We ran HSE06 + SOC on holes in AgPdO2 (P2/m, no. 10) and found that its peak thermoelectric power factor per relaxation time at 300 K is 14 ×10¹⁰ W/(m K² s), its peak thermoelectric power factor per relaxation time at 600 K is 30 ×10¹⁰ W/(m K² s) and its peak thermoelectric power factor per relaxation time at 900 K is 43 ×10¹⁰ W/(m K² s). We ran r²SCAN on LaRh(BO3)2 (R-3, no. 148) and found that its rms vibrational amplitude of lanthanum in the c direction at 298 K is 0.075 Å, its r.m.s. amplitude of thermal vibration of La transverse to the c-axis at T = 298 K is 0.093 Å, its rms vibrational amplitude of rhodium in the c direction at 298 K is 0.072 Å, its r.m.s. amplitude of thermal vibration of Rh transverse to the c-axis at T = 298 K is 0.060 Å, its rms vibrational amplitude of boron in the c direction at 298 K is 0.084 Å and its r.m.s. amplitude of thermal vibration of B transverse to the c-axis at T = 298 K is 0.075 Å. We ran r2SCAN + SOC on electrons in Zn2GeSiN4 (P2_1, no. 4) and found that its absolute Seebeck coefficient S(T = 600 K) at doping level N = 1e+18 cm⁻³ is -417 μV K⁻¹, its absolute Seebeck coefficient S(T = 600 K) at doping level N = 1e+19 cm⁻³ is -226 μV K⁻¹ and its absolute Seebeck coefficient S(T = 600 K) at doping level N = 1e+20 cm⁻³ is -78 μV K⁻¹. We ran r²SCAN on M'-gadolinium orthotantalate and found that its root mean square displacement (RMSD) of Gd along the crystallographic a axis at 298 K is 0.063 Å, its √⟨u_b²⟩ of Gd at 298 K is 0.064 Å, its rms vibrational amplitude of gadolinium in the c direction at 298 K is 0.062 Å, its root mean square displacement (RMSD) of Ta along the crystallographic a axis at 298 K is 0.058 Å, its √⟨u_b²⟩ of Ta at 298 K is 0.059 Å and its rms vibrational amplitude of tantalum in the c direction at 298 K is 0.052 Å.